rev-vdW-DF2 predicts that AlCl3 adsorbed on Al-terminated RuAl(100) with 14.9 × 10¹⁴ atoms/cm² of predeposited Al (supercell area of 1.07 nm²) (remark: the layer is metastable) has an adsorption-induced work function shift Δφ of 0.90 eV and a highest adsorbate normal-mode frequency (harmonic approximation) of 517 1/cm.
r²SCAN+rVV10 predicts that CHF3 on an otherwise clean Al(111) surface (molecularly adsorbed at 0.91 per nm²) has a ΔWF on adsorption of 0.20 eV.
rev-vdW-DF2 gives W(CO)4_ads on tungsten (110) (remark: a ligand is bound by another atom than usual) a ΔWF on adsorption, 1.14 nm² per adsorbate of 0.24 eV and a highest adsorbate normal-mode frequency (harmonic approximation) of 1556 1/cm.
rev-vdW-DF2 predicts that Al(N(CH3)2)2(CH3) adsorbed on Al-terminated Al3Ti(110) precovered with 8.6 C per nm² (supercell area of 1.4 nm²) (remark: the surface itself rearranges; the layer rearranges into a lower form than its reference; the layer has a lower arrangement that the search missed; may include a further rebuilding of the surface) has an adsorption-induced work function shift Δφ of -0.51 eV and a highest adsorbate normal-mode frequency (harmonic approximation) of 3016 1/cm.